With r2SCAN, we obtain for an In atom (bonded to 6 O; 3.33 Å from the defect) at an O vacancy holding one H (charge +1; as H on metal; the missing O was bonded to 3 Ga; nearest metals Ga at 1.6 Å, Ga at 2.1 Å, Ga at 2.7 Å, Ga at 2.8 Å and In at 3.3 Å) in InGaZnO4 (amorphous, quench rate = 3 K/ps) (remark: such values missed their lab check, which had only other elements; a learned potential made the glass; includes a lasting rearrangement of the glass) a C_Q(¹¹⁵In) of 156 MHz and a quadrupolar asymmetry parameter η_Q of 0.88.